Computed values

| compound | symmetry | system | functional | energy difference ΔE with respect to the unstrained lattice [meV/atom] | uniaxial tensile stress (negative in compression) [GPa] |
|---|---|---|---|---|---|
| zinc blende indium antimonide | F-43m | -0.5% strain applied along the [111] axis | PBE+D3 | 0.150 | -0.294 |